Computed values

compound  system  theory  intrinsic atomic orbital charge on Cr [e]  intrinsic atomic orbital charge on the Br ligand [e]  mean intrinsic atomic orbital charge per water ligand [e]  intrinsic atomic orbital charge on the most positive H [e]  spin population on Cr
[CrBr(H2O)5]2+ cation in aqueous media  octahedral, quartet  ωB97M-V/SMD//B3LYP-D4 with no outer waters  1.50  -0.54  0.21  0.454  2.96